DFT results

HSE06 run on CdSbS2Br (101) surface [C2/m], top layer S, then S and Br, from the bulk band edges finished: electron affinity = 4.4 eV